DFT results

Within DFT-PBEsol, a neutral Ga vacancy (8-fold site) in FeCo4Ga3 (R-3m) (32-atom cell) is found to have an electronic density of states near the Fermi level (within about 0.4 eV) of 0.658 states/eV per atom, a near-EF spin polarization of -5.79 %, a net spin magnetic moment per cell of 18.7 μ_B and a largest local magnetic moment (spin contribution) of 2.784 μ_B. Within DFT-HSE06, arsenic (C2/m) is found to have an electronic density of states near the Fermi level (within about 0.4 eV) of 0.354 states/eV per atom. ZrPd3 (Pm-3m) was studied in AM05 (remark: doubtful: the average over energy may be far from the value at the Fermi level itself, and can even change the other way), where its electronic density of states near the Fermi level (within about 0.4 eV) equals 0.715 states/eV per atom. Within vdW-DF-C09, Ag substituting for Au in Ba5Au2Ga (Fmmm) (1 in 8) is found to have an electronic density of states near the Fermi level (within about 0.4 eV) of 0.945 states/eV per atom. Within DFT-r2SCAN, neutral As_Nb in CoNb4As (P4/mcc) (24-atom cell) is found to have an electronic density of states near the Fermi level (within about 0.4 eV) of 0.737 states/eV per atom. Within rMS-RPBEl, neutral As_i in In3PAs2 (P-3m1) (24-atom cell) (remark: doubtful: a label or description may not fit the structure that was computed) is found to have an electronic density of states near the Fermi level (within about 0.4 eV) of 0.362 states/eV per atom. Within DFT-PBEsol, neutral Va_Co (next to 4 Co, 4 Cu and 4 Ru) in Cu2Co3Ru (Amm2) (36-atom cell) is found to have an electronic density of states near the Fermi level (within about 0.4 eV) of 1.082 states/eV per atom, a near-EF spin polarization of -24.66 %, a net spin magnetic moment per cell of 24.29 μ_B and a largest local magnetic moment (spin contribution) of 1.593 μ_B. Within DFT-HSE06, H_O in Cu2Ti4O (Fd-3m) (1 in 4) is found to have an electronic density of states near the Fermi level (within about 0.4 eV) of 0.348 states/eV per atom, a near-EF spin polarization of -5.44 %, a net spin magnetic moment per cell of 10.44 μ_B and a largest local magnetic moment (spin contribution) of 0.526 μ_B.